[r2SCAN+rVV10] MgGa2Br8 (I-4m2): density ρ = 3.77 g cm⁻³, formation energy with respect to competing phases = 55 meV per atom, cohesion energy = 2.88 eV per atom
[PBEsol] LuCuSn (P63mc): density ρ = 9.97 g cm⁻³, electronic DOS g(EF) = 0.14 per eV per atom
[r2SCAN+rVV10] MgZr2CF4 (P-3m1): density ρ = 4.84 g cm⁻³, formation energy with respect to competing phases = 77 meV per atom, cohesion energy = 6.06 eV per atom, electronic DOS g(EF) = 0.16 per eV per atom
[r2SCAN+rVV10] YSeCl (Pmmn): density ρ = 3.94 g cm⁻³, formation energy with respect to competing phases = 7 meV per atom, cohesion energy = 5.20 eV per atom
[r2SCAN] Pd2Sn (Pnma): density ρ = 10.91 g cm⁻³, formation energy with respect to competing phases = -12 meV per atom, cohesion energy = 4.35 eV per atom, electronic DOS g(EF) = 0.36 per eV per atom; vs lab value: density 11.08 g/cm³ (paolovite, calculated from cell, X-ray)
[r2SCAN] CdAlSbTe (Pmm2): density ρ = 5.03 g cm⁻³, formation energy with respect to competing phases = 15 meV per atom, cohesion energy = 2.77 eV per atom
[r2SCAN] K2LiCaAu (P4/nmm): density ρ = 2.60 g cm⁻³, formation energy with respect to competing phases = 32 meV per atom, cohesion energy = 2.10 eV per atom, electronic DOS g(EF) = 0.56 per eV per atom
[PBEsol] ScHf2Ti5N8 (I4/mmm): density ρ = 7.74 g cm⁻³, electronic DOS g(EF) = 0.41 per eV per atom
[PBEsol] ZnSeO3 (zinc selenite) (P21/c): density ρ = 4.79 g cm⁻³; vs lab value: ZnSeO3 (α): density 3.94 g/cm³
[r2SCAN+rVV10] tetradymite-type Bi2Te2Se (R-3m): density ρ = 7.49 g cm⁻³, formation energy with respect to competing phases = -9 meV per atom, cohesion energy = 2.88 eV per atom; vs lab value: density 7.5 g/cm³ (kawazulite)
[r2SCAN] HoTaB4 (P6/mmm): density ρ = 10.54 g cm⁻³, formation energy with respect to competing phases = -78 meV per atom, electronic DOS g(EF) = 0.13 per eV per atom
[r2SCAN+D4] ICl (iodine monochloride) (Pnma): density ρ = 4.07 g cm⁻³, formation energy with respect to competing phases = 17 meV per atom; vs lab value: ICl (β, P21/c): density 3.66 g/cm³ (273 K)
[r2SCAN] TbSc4S5 (C2/m): density ρ = 4.50 g cm⁻³, formation energy with respect to competing phases = 26 meV per atom, electronic DOS g(EF) = 0.48 per eV per atom
[r2SCAN+rVV10] CsIBrF (P4mm): density ρ = 4.27 g cm⁻³, formation energy with respect to competing phases = 51 meV per atom, cohesion energy = 2.70 eV per atom
[optB86b-vdW] CaOSe (P-43m): density ρ = 3.70 g cm⁻³, formation energy with respect to competing phases = 381 meV per atom
[r2SCAN] NiPdCu2 (Fm-3m): density ρ = 9.98 g cm⁻³, cohesion energy = 4.09 eV per atom, electronic DOS g(EF) = 0.74 per eV per atom